According to r2SCAN+D3(BJ)+SOC, the (010) surface of La5Ag4 [C2/m] (8.0 Å film) has a density of electronic states g(E) within roughly 0.2 eV on either side of the Fermi level of 1.082 states/eV per atom.
According to PBEsol, Hf5VRu4 [P4/mmm, tetragonal] (remark: not the ground state; doubtful) has a density of electronic states g(E) within roughly 0.2 eV on either side of the Fermi level of 0.609 states/eV per atom.
At the HSE06 level, the (100) surface of Mg3Zn2 [Immm] (6.6 Å film) (remark: doubtful) shows a density of electronic states g(E) within roughly 0.2 eV on either side of the Fermi level of 0.378 states/eV per atom.
According to r2SCAN, a Sc4ZrRu5(110) slab [P4/mmm, tetragonal] (9.0 Å film) has a density of electronic states g(E) within roughly 0.2 eV on either side of the Fermi level of 0.882 states/eV per atom.
At the PBEsol level, the (100) surface of LaPdAgSn2 [P4/nmm] (4.6 Å film) shows a density of electronic states g(E) within roughly 0.2 eV on either side of the Fermi level of 0.746 states/eV per atom.
At the optPBE-vdW level, a Sc3As2S(10-10) slab [P-3m1, trigonal] (13.1 Å film) shows a density of electronic states g(E) within roughly 0.2 eV on either side of the Fermi level of 0.669 states/eV per atom.
At the rVV10 level, a two-dimensional (2D) nanosheet of SbVS4 [C2/m, monoclinic] (2 layers) (remark: doubtful: the cells may differ in a second way, such as a distortion that only some of them made, so their differences needn't come from the stated change) shows a density of electronic states g(E) within roughly 0.2 eV on either side of the Fermi level of 0.314 states/eV per atom, a spin polarisation in the vicinity of the Fermi level of 38.95 % and a max. atomic spin moment m_s of 0.288 μB.
According to WC, the (010) surface of BaPt2InSn [P21/m] (9.3 Å film) has a density of electronic states g(E) within roughly 0.2 eV on either side of the Fermi level of 0.531 states/eV per atom.
According to HISS, a (11-20) film of Mg4Pt2GaGe (about 11 Å thick (on the ordered crystal's own axes), with Hg for the outermost Mg) (remark: doubtful) has a density of electronic states g(E) within roughly 0.2 eV on either side of the Fermi level of 0.258 states/eV per atom.
According to PBEsol, TaNbW4 [P-3m1, trigonal] has a density of electronic states g(E) within roughly 0.2 eV on either side of the Fermi level of 0.426 states/eV per atom.
According to PBEsol, a (10-11) slab of HfB2 (about 15 Å thick, with Ti for the outermost Hf) has a density of electronic states g(E) within roughly 0.2 eV on either side of the Fermi level of 0.200 states/eV per atom.
According to HSE06, the (010) surface of Co4Al5Si [C2/m] (5.9 Å film) has a density of electronic states g(E) within roughly 0.2 eV on either side of the Fermi level of 0.478 states/eV per atom.
According to r2SCAN, the (101) surface of Mg2Zr2Zn [I4/mmm] (9.3 Å film) has a density of electronic states g(E) within roughly 0.2 eV on either side of the Fermi level of 0.886 states/eV per atom.
According to SCAN+rVV10, a La3BiSe2(10-10) slab [P-3m1, trigonal] (15.2 Å film) has a density of electronic states g(E) within roughly 0.2 eV on either side of the Fermi level of 0.535 states/eV per atom.
At the HSE06 level, Nb6NiCu [I4/mmm, tetragonal] shows a density of electronic states g(E) within roughly 0.2 eV on either side of the Fermi level of 0.762 states/eV per atom.
According to r2SCAN+rVV10, the (110) surface of MgRuCoSi [F-43m] (10.3 Å film) has a density of electronic states g(E) within roughly 0.2 eV on either side of the Fermi level of 0.642 states/eV per atom.